With PBEsol, we obtain for TaVIr2O8 (Immm, No. 71) a bulk modulus B0 of 270 GPa.
With RPA@r2SCAN, we obtain for TaB2 (tantalum diboride) (Pmmn, No. 59) a formation enthalpy of -0.31 eV/atom. When TaB2 (P6/mmm) is measured, the formation enthalpy is -50.2 kcal/mol, or -0.726 eV/atom.
With r²SCAN, we obtain for Rh4As4Se3S (Cm) (remark: without LO-TO splitting) a highest phonon wavenumber at q = 0 (without LO–TO splitting) of 330 cm-1.
With r²SCAN, we obtain for Ba2CuO2Br (R-3m, No. 166) a cell parameter a of 4.302 Å, a unit-cell edge length c of 29.33 Å, a density of 4.770 g/cc and an average nearest-neighbor distance of 2.334 Å. Measurements on it find a = 4.281, c = 29.417 Å.
Calculations on LaAs2P (Pm, No. 6) with r²SCAN yield a formation enthalpy of -0.92 eV/atom.
Calculations on LiGeNO (R3m, No. 160) with PBEsol yield a shear modulus (VRH average) of 61.02 GPa, a Hill-averaged Young's modulus of 153.4 GPa, a C11 of 282.4 GPa, a C12 of 84.20 GPa and a C13 of 31.80 GPa.
Calculations on MgCuTeF (P4/nmm, No. 129) with PET-MAD-S 1.6 (machine-learned potential) yield a bulk modulus B0 of 71 GPa.
With r²SCAN, we obtain for CaLiAuAl (Cmc21, No. 36) a density of 5.295 g/cc, an average nearest-neighbor distance of 2.697 Å, a cell parameter a of 4.298 Å, a lattice constant b of 10.41 Å, a unit-cell edge length c of 7.599 Å and an average nearest-neighbor distance at the 12-coordinate Li site of 3.101 Å.
Calculations on Mg2ScSn (P4/mmm) (at 6 GPa) with HISS yield a computed energy band gap of 0.00 eV.
Calculations on Y6InBiO2 (Fm-3m) with HSE06 yield a density of states within about 0.2 eV of the Fermi energy of 0.801 states/eV per atom.
Calculations on Sc3Ni2Ga (P4/mmm, No. 123) with BEEF-vdW yield a density of states within about 0.2 eV of the Fermi energy of 0.692 states/eV per atom.
Calculations on BaSrScTaO6 (Cm, No. 8) with r²SCAN (remark: doubtful) yield a directional harmonic mean hole mass ⟨1/mh*⟩⁻¹ of 1.788 m₀.